B3NPAs [P3m1] by PET-OMat-S (machine-learned potential) => lowest ω_opt(Γ) (< 0 if imaginary) 163.1 1/cm
monoclinic HfSSe [P2/m], biaxial ε∥ = +1.5%, (100) plane by rev-vdW-DF2 => lowest ω_opt(Γ) (< 0 if imaginary) 38.72 1/cm
LiOH [R3m], -3% uniaxial strain along [0001] by PBEsol => lowest ω_opt(Γ) (< 0 if imaginary) 371.8 1/cm, mean electronic dielectric constant ε∞ 2.647
trigonal Al3As2Sb [P3m1], biaxial ε∥ = +1.5%, (10-10) plane by LDA => lowest ω_opt(Γ) (< 0 if imaginary) 54.95 1/cm
HfSc3N4 [Pm-3m] by PBE => lowest ω_opt(Γ) (< 0 if imaginary) 192.6 1/cm
rhombohedral Cd2SeTe [R3m], (0001) biaxial strain, ε∥ = +2%, ε⊥ = 0 by Stillinger-Weber (force field) => lowest ω_opt(Γ) (< 0 if imaginary) 61.88 1/cm
normal spinel Mg2TiO4 by PBEsol+D3(BJ) => lowest ω_opt(Γ) (< 0 if imaginary) 198.1 1/cm, mean electronic dielectric constant ε∞ 3.821, isotropically averaged refractive index n(λ → ∞) 1.955, birefringence Δn (ne − no) 0.000 [observed: refractive index = 1.959 (cubic, at 589 nm)]
trigonal In2PSb [P3m1] by PBEsol => lowest ω_opt(Γ) (< 0 if imaginary) 32.54 1/cm
tetragonal Ca2MnCoO6 [P4/mmm] by PET-OMat-S (machine-learned potential) => lowest ω_opt(Γ) (< 0 if imaginary) -190.1 1/cm
trigonal Sn3Se2Te [P-3m1] by PET-OMat-S (machine-learned potential) => lowest ω_opt(Γ) (< 0 if imaginary) -35.28 1/cm
SnSi4Ge5 [I-4m2] by PBEsol => lowest ω_opt(Γ) (< 0 if imaginary) 47.70 1/cm
RuO2 [P42/mnm] by PET-OMat-S (machine-learned potential) => lowest ω_opt(Γ) (< 0 if imaginary) 190.6 1/cm
hexagonal Ge3Si3N8 [P-6], biaxial ε∥ = +2%, (0001) plane by PBE => lowest ω_opt(Γ) (< 0 if imaginary) 138.1 1/cm
cubic ZrO2 [Fm-3m] by PBEsol => lowest ω_opt(Γ) (< 0 if imaginary) 246.1 1/cm
monoclinic Ni2AgCu3 [Pm] by PET-OMat-S (machine-learned potential) => lowest ω_opt(Γ) (< 0 if imaginary) 80.03 1/cm
monoclinic Ru2PtNiGe4 [Pm] by MACE-MPA-0 (machine-learned potential) => lowest ω_opt(Γ) (< 0 if imaginary) 58.25 1/cm